Crystal  Symmetry  System  Method  Remark  Result
TiTa2InB4  Pmmm  (001) facet  DFT (r2SCAN)  -  work function 3.9 eV
R-3m KPrTe2(10-14)/P-42_1m AgYTe2(100) interface  -  -  r2SCAN+rVV10  -  work of separation 0.361 J/m²; shortest distance across 2.83 Å; interface dipole -1.30 eV
MgInIO6  P321  partner: Ag(001)  DFT (r2SCAN)  -  work of adhesion to Ag(001) by r2SCAN 0.98 J/m²; wetting ratio with Ag(001) by r2SCAN 0.49; energy of the interface with Ag(001) by r2SCAN 1.49 J/m²
R-3m GeSb2Te4(0001)/R-3m Sb2Te3(0001) interface  -  -  r2SCAN+rVV10  -  work of separation 0.340 J/m²; shortest distance across 3.87 Å; interface dipole -0.00203 eV
P-3m1 SnS2(0001) on P4_2/nmc ZrO2(101)  -  -  r2SCAN+rVV10 with HSE06 band edges  -  valence offset (film less substrate) 0.419 eV; conduction offset (film less substrate) -2.99 eV
Bi2Ga4O9  Pbam  -  DFT (r2SCAN)  -  shear modulus 57 GPa; Young's modulus 145 GPa
Fm-3m RbBr(100) on Pnma SrGd2O4(001)  -  -  r2SCAN+rVV10 with HSE06 band edges  4f levels left out  valence offset (film less substrate) -0.636 eV; conduction offset (film less substrate) -0.363 eV
P-3m1 Ta2C(10-10)/Pnma SrCaGe(100) contact  -  -  r2SCAN+rVV10 with HSE06 band edges  this method failed a lab check: a barrier's change between two metals on one substrate  electron barrier 0.280 eV; hole barrier 0.577 eV
Zn2MnO3  Pmc21  -  DFT (r2SCAN)  -  shear modulus 33 GPa; Young's modulus 93 GPa
I4/mmm TiH2(101) on P63mc AlN(11-20)  -  -  r2SCAN+rVV10 with HSE06 band edges  this method failed a lab check: a barrier's change between two metals on one substrate  electron barrier 2.37 eV; hole barrier 3.27 eV
Ta(110) bonded to MgTiO3(10−14) (ilmenite structure)  -  -  r2SCAN+rVV10 with HSE06 band edges  -  electron barrier 0.819 eV
P6_3/mmc Cd(0001)/Fm-3m Be2C(111) contact  -  -  r2SCAN+rVV10 with HSE06 band edges  this method failed a lab check: a barrier's change between two metals on one substrate  electron barrier 1.20 eV; hole barrier 0.709 eV
interface between CaSn and a-SiO2  -  -  DFT (r2SCAN)  a learned potential made the glass  effective work function 3.14 eV; work function of the parted electrode 2.63 eV; unrelaxed work of separation 1.68 J/m²
P6_3/mmc MnSb(10-11)/P-42_1m BaTe3(100) contact  -  -  r2SCAN+rVV10 with HSE06 band edges  this method failed a lab check: a barrier's change between two metals on one substrate  electron barrier 0.699 eV; hole barrier 0.683 eV
Cmcm Sr3Sn2O7(100) on P4mm BaTiO3(100)  -  -  r2SCAN+rVV10 with HSE06 band edges  -  valence offset (film less substrate) -0.454 eV; conduction offset (film less substrate) 0.392 eV
P63/mmc Zr3Al3C5(0001) on Fm-3m K2Te(111)  -  -  r2SCAN+rVV10  -  shortest distance across 3.02 Å; interface dipole 1.87 eV